Simulation summary

[r2SCAN] orthorhombic YTaO4 (space group #36), lattice fixed to that of BiTaO4 (remark: doubtful): m_e* = 1.66 m₀
[HSE06] hexagonal YNi2In (space group #194): density of electronic states g(E) within roughly 0.2 eV on either side of the Fermi level = 0.479 states/eV per atom
[TASK] CsMg3ZnBiAs2 (space group Pmm2): m_e* = 0.37 m₀
[r2SCAN] Fe11Si5 (space group Pm-3m): bulk modulus B_0 = 80 GPa
[PBEsol+DMFT] CuO (space group P42/mmc): maximum long-time d-shell magnetic moment in the paramagnetic phase = 0.832 μB, max. d-shell μ_inst = 0.937 μB
[MACE-MPA-0 (machine-learned potential)] MgScAu4Zn2 (space group R-3m), R-3m order with 50% unlike pairs: bulk modulus B_0 = 93 GPa
[LDA] triclinic C18H10F3NO6S4 (space group #2), pressurized to 3 GPa: m_e* = 5.35 m₀
[PBEsol] orthorhombic MnFeCo2Ni (space group #42), biaxial ε_∥ = +1.2%, (001) plane: net spin moment = 1.49 Bohr magnetons per atom
[HSE12s] hexagonal FeGa2Al6 (space group #189) (remark: doubtful: it relaxed to a cell whose proportions differ from the given one's by over 8%): net spin moment = 0.21 Bohr magnetons per atom
[PBEsol] trigonal MoSnS2Te2 (space group #164) (remark: doubtful): density of electronic states g(E) within roughly 0.2 eV on either side of the Fermi level = 0.615 states/eV per atom
[r2SCAN] rock salt NpN: density of electronic states g(E) within roughly 0.2 eV on either side of the Fermi level = 0.754 states/eV per atom, mean carrier speed at the Fermi energy = 2.563 10⁵ m/s, DOS spin polarization near E_F = 56.46 %, largest on-site spin moment = 3.090 μB; vs experiment: ordered moment = 1.4 μB (for Np)
[vdW-DF2] HgTe (space group P63/mmc), at 2 GPa: computed bandgap energy = 0.00 eV; vs experiment: HgTe (zincblende, F-43m) at ambient pressure: band gap = 0.0 eV (298 K, zero-gap, direct)
[optPBE-vdW] orthorhombic CoPt (space group #38): net spin moment = 1.12 Bohr magnetons per atom; vs experiment: CoPt (tetragonal, P4/mmm): saturation moment per atom = 1.18 μB (low temperature)
[SCAN+rVV10] rhombohedral SnGe6Se3Te4 (space group #160), biaxial ε_∥ = +1.5%, (0001) plane: computed bandgap energy = 0.40 eV
[r2SCAN] hexagonal TiW2AlC2 (space group #194): formation energy per atom = -0.47 eV per atom
[r2SCAN] Al2Te3 (space group I41md): median optical transition energy = 5.124 eV